H-passivated Si(111) (one H per top Si atom) in which 2.6 H/nm² have been swapped for Cl (1.15 nm² supercell) was studied in rev-vdW-DF2//r2SCAN+rVV10 (remark: r2SCAN+rVV10 missed its lab check on level shifts), where its ΔV_vac relative to the unmodified surface, referenced to the bulk-like potential in the slab interior equals 0.54 eV. a rearranged form of bare monoclinic HfO2(001), after adsorbing 5.7 HCl per nm² (1.05 nm² cell) was studied in rev-vdW-DF2//r2SCAN+rVV10 (remark: a rebuilt layer, which a real surface needn't reach), where its ΔV_vac relative to the unmodified surface, referenced to the bulk-like potential in the slab interior equals 0.02 eV. Within r2SCAN+rVV10, Si0.5Ge0.5(100), with OH on each dimer's Si and H on its Ge, on alternate sides of the row, after replacing 3.3 OH per nm² by Cl (1.23 nm² supercell) (remark: one random arrangement of the alloy; this method missed its lab check on level shifts) is found to have a ΔV_vac relative to the unmodified surface, referenced to the bulk-like potential in the slab interior of 0.97 eV. Within rev-vdW-DF2//r2SCAN+rVV10, α-Al2O3 (0001), hydroxylated to 15.3 bridging OH per nm², with 4.4 HF adsorbed per nm² (1.37 nm² supercell) (remark: a rebuilt layer, which a real surface needn't reach) is found to have a ΔV_vac relative to the unmodified surface, referenced to the bulk-like potential in the slab interior of 1.27 eV. hydroxylated wurtzite ZnO(0001), with 5.6 bridging OH per nm², after adsorbing 1.8 HCl per nm² (1.08 nm² cell) was studied in rev-vdW-DF2//r2SCAN+rVV10 (remark: a rebuilt layer, which a real surface needn't reach; the polar slab has an unscreened field), where its ΔV_vac relative to the unmodified surface, referenced to the bulk-like potential in the slab interior equals 1.37 eV. initially bare anatase TiO2(101), after replacing 3.4 O per nm² by S (1.16 nm² supercell) was studied in rev-vdW-DF2//r2SCAN+rVV10, where its ΔV_vac relative to the unmodified surface, referenced to the bulk-like potential in the slab interior equals 0.50 eV. β-Si3N4(0001) with 6.0 NH2 and 6.0 NH per nm², after replacing 6.0 NH2 per nm² by F (1.50 nm² cell) was studied in HSE06//r2SCAN+rVV10, where its ΔV_vac relative to the unmodified surface, referenced to the bulk-like potential in the slab interior equals 2.11 eV. fluorinated bixbyite In2O3(111), with 3.4 bridging F per nm², after replacing 0.6 O per nm² by 2 F each (1.78 nm² cell) was studied in HSE06//r2SCAN+rVV10, where its ΔV_vac relative to the unmodified surface, referenced to the bulk-like potential in the slab interior equals 0.01 eV. initially clean monoclinic ZrO2(-111) with 1.5 O per nm² each replaced by 2 Cl (1.33 nm² supercell) was studied in RPBE//r2SCAN+rVV10, where its ΔV_vac relative to the unmodified surface, referenced to the bulk-like potential in the slab interior equals 0.70 eV. Within HSE06//r2SCAN+rVV10, AlN(10-10), with one NH2 on each top Al and one H on each top N, after adsorbing 8.6 HCl per nm² (0.93 nm² supercell) is found to have a ΔV_vac relative to the unmodified surface, referenced to the bulk-like potential in the slab interior of 1.91 eV. a rearranged form of fluorinated β-Ga2O3(010), with terminal F and bridging F, after replacing 2.2 O per nm² by 2 F each (1.37 nm² supercell) was studied in rev-vdW-DF2//r2SCAN+rVV10 (remark: a rebuilt layer, which a real surface needn't reach), where its ΔV_vac relative to the unmodified surface, referenced to the bulk-like potential in the slab interior equals 0.23 eV. F-exchanged α-cristobalite SiO2(101) (initially 4.9 single silanols per nm², 1.2 OH per nm² replaced by F) (1.63 nm² supercell) was studied in HSE06//r2SCAN+rVV10, where its ΔV_vac relative to the unmodified surface, referenced to the bulk-like potential in the slab interior equals 0.16 eV.